DFT (r2SCAN) predicts that an O atom (bonded to 2 In and 2 Ga; to 2 In and 1 Ga without the defect; 2.48 Å from the defect) at an O vacancy holding one H (charge -1; as H on metal; the missing O was bonded to 1 In and 3 Ga; nearest metals Ga at 1.7 Å, Ga at 1.9 Å, Ga at 2.2 Å, In at 2.5 Å and Ga at 3.4 Å) in amorphous indium gallium oxide with an atomic In:Ga ratio of 1:2 (remark: not checked against measurements; a learned potential made the glass; it may ionize in a larger cell; metals trap two of the electrons, and in HSE06 such forms are almost never as stable as charge +1; without the cell's charged background, about 0.2 eV higher per unit of positive charge; with the core hole its sign may differ) has an initial-state ΔBE(O 1s) vs. the O mean in the defect-free film of -0.06 eV and an initial-state O 1s core-level shift (CLS) from the same atom's binding energy in the pristine structure of 0.35 eV.
DFT (r2SCAN) gives an O atom (bonded to 1 Ga and 3 Zn; 2.61 Å from the defect) at an O vacancy (charge 0; the missing O was bonded to 1 Ga and 3 Zn; nearest metals Zn at 1.5 Å, Zn at 1.6 Å, Zn at 1.9 Å, Ga at 1.9 Å and Zn at 3.7 Å) in amorphous Ga-Zn oxide (Ga:Zn = 1:1) (remark: not checked against measurements; a learned potential made the glass; with the core hole its sign may differ) an initial-state ΔBE(O 1s) vs. the O mean in the defect-free film of 0.31 eV and an initial-state O 1s core-level shift (CLS) from the same atom's binding energy in the pristine structure of 0.22 eV.
DFT (r2SCAN) predicts that an O atom (bonded to 1 Ga and 2 Zn; 3.41 Å from the defect) at an O vacancy (charge +2; the missing O was bonded to 1 Ga and 3 Zn; nearest metals Ga at 2.1 Å, Zn at 2.3 Å, Zn at 2.4 Å, Zn at 2.5 Å and Zn at 3.2 Å) in amorphous gallium zinc oxide with an atomic Ga:Zn ratio of 1:2 (remark: not checked against measurements; a learned potential made the glass; without the cell's charged background, about 0.2 eV higher per unit of positive charge; with the core hole its sign may differ) has an initial-state ΔBE(O 1s) vs. the O mean in the defect-free film of 0.52 eV and an initial-state O 1s core-level shift (CLS) from the same atom's binding energy in the pristine structure of 0.23 eV.
DFT (r2SCAN) predicts that an O atom (neighbours In at 2.06 Å (which has 6 O), In at 2.09 Å (6 O), In at 2.16 Å (6 O); 3.84 Å from the defect) at an O vacancy holding one H (charge -1; as H on metal; the missing O was bonded to 1 In and 3 Zn; nearest metals In at 1.6 Å, Zn at 2.0 Å, Zn at 2.0 Å, Zn at 2.2 Å and Zn at 3.1 Å) in a-In–Ga–Zn–O with cation ratio In:Ga:Zn = 2:1:3 (remark: not checked against measurements; a learned potential made the glass; it may ionize in a larger cell; metals trap two of the electrons, and in HSE06 such forms are almost never as stable as charge +1; without the cell's charged background, about 0.2 eV higher per unit of positive charge; with the core hole its sign may differ) has an initial-state ΔBE(O 1s) vs. the O mean in the defect-free film of -0.85 eV and an initial-state O 1s core-level shift (CLS) from the same atom's binding energy in the pristine structure of -0.36 eV.